Simulation summary

Within rev-vdW-DF2, LiGaSeS (I212121) is found to have a hole conductivity effective mass (directional harmonic mean) of 0.516 m_0 and an alloy formation enthalpy from the I-42d parent compounds LiGaS2 and LiGaSe2 of 4.626 meV per atom. Rb3K3TeS2Se3 (R3) (+0.75% strain applied along the [1-100] axis) was studied in PET-OMat-S (machine-learned potential), where its ΔE vs. the undeformed cell equals 0.120 meV per atom and its longitudinal stress in uniaxial tension (+) or compression (−) equals 0.139 GPa. Within GGA-PBEsol, HfSn2O6 (P-31m) is found to have a static relative permittivity of 17.4. Within HSE, NaLi2Zr3Rh3Sn3 (Imm2) (at 12 GPa) is found to have a unit cell dimension a of 4.461 Å, a cell length b of 13.38 Å, a c-axis lattice parameter of 6.318 Å, a ρ of 8.589 g/cc, an avg. NN distance r_NN of 2.706 Å and a min. Na–1NN distance of 2.747 Å. fcc Pd (under biaxial strain of +1.6% in the (110) plane, other dimensions fixed) was studied in GGA-PBEsol, where its EPC constant λ equals 0.353 and its electron MFP at room temperature equals 6.961 nm. ordered PtS0.25Se1.75 (P3m1) was studied in r²SCAN, where its D(E) averaged from about 0.4 eV below to about 0.4 eV above E_F equals 0.185 states/eV per atom. MgCd3S2Se2 (R3m) (at 4.5 GPa) was studied in HISS, where its calculated E_g equals 2.34 eV. Within HSE, BaSrLa2Au8 (Immm) is found to have a calculated E_g of 0.00 eV. Within GGA-PBEsol, In2AlP2As (Cm) is found to have a hole conductivity effective mass (directional harmonic mean) of 0.160 m_0, a shear modulus (VRH average) of 33.77 GPa, a Hill-averaged Young's modulus of 86.97 GPa, a frequency of the highest optical mode at Γ in the computed cell of 402.5 cm^-1, a ν_H of 0.288 and a H_V (empirical estimate) of 5.099 GPa. Within PBEsol+DMFT, Hf2TaNb3N6 (R32) is found to have a largest long-lived d-shell local moment in the paramagnetic state of 0.056 μ_B, a largest instantaneous d-shell magnetic moment of 1.575 μ_B and a mass enhancement m*/m of 1.024. Within HSE, Au5Ni (P4/mmm) is found to have an elastic constant C33 of 173.1 GPa, an elastic constant C44 of 46.95 GPa, a ν_H of 0.399, a longitudinal wave velocity of the polycrystalline aggregate of 3.343 km/s, a v_t (polycrystal) of 1.372 km/s and a Θ_D (elastic) of 182.2 K. Within PET-OMAD-S (machine-learned potential), osbornite (TiN) is found to have a longitudinal wave velocity of the polycrystalline aggregate of 9.546 km/s, a v_t (polycrystal) of 5.481 km/s and a Θ_D (elastic) of 862.5 K. As measured, it has a longitudinal speed of sound of 9.4 km/s (Brillouin scattering), a transverse speed of sound of 5.72 km/s (Brillouin scattering) and a Debye temperature of 636 K (rock-salt (B1)).